Computed values

[PBEsol] amorphous SiO2 with 4.1 OH per nm², band of the Si-O stretch of OH bonded to Ru and Si (one mode per cell) at the reacting site before the step O-H* + O-Ru(EtCp)* → (O)2Ru* + EtCpH (earlier: Ru(EtCp)(dmpd) binds at O-H and loses dmpd as Hdmpd; dmpd = 2,4-dimethylpentadienyl), 1.5 nm² cell (remark: not checked against measurements; one small patch, and a learned potential made the glass; rough, from few k-points): infrared intensity (per cell, summed over both in-plane directions) = 250 km/mol